Computed values

Crystal & Symmetry & Case & Method & Result \\
\hline
Zr$_6$N$_2$O & Pnnm & neutral interstitial B, 36-atom simulation cell & DFT-r2SCAN & N(E) within ~0.4 eV of E$_F$ 0.574 states/eV per atom \\
ordered NbW$_{0.25}$Mo$_{0.75}$ & P4/mmm & Cr-on-Mo substitution (site 1 of 2), 1 out of 12 & DFT-r2SCAN & lattice parameter a 3.214 Å; lattice parameter c 12.86 Å; average of the 8 shortest interatomic distances from the doping site 2.758 Å; ΔV$_{atom}$/V$_{atom}$ -0.669 % \\
Pd5ZnP & P4/mmm & - & DFT-r2SCAN & lattice parameter a 3.889 Å; lattice parameter c 6.812 Å \\
CsAuS$_2$ & P4/mbm & - & DFT-PBEsol & elastic constant C$_{33}$ 110.2 GPa; elastic constant C$_{44}$ 11.73 GPa; highest Γ-point phonon frequency of the simulation cell 328.6 cm⁻¹; Poisson's ratio ν$_H$ in the Hill approximation 0.288; polycrystalline longitudinal sound velocity 2.726 km/s; transverse sound velocity v$_t$ of the polycrystalline aggregate 1.488 km/s \\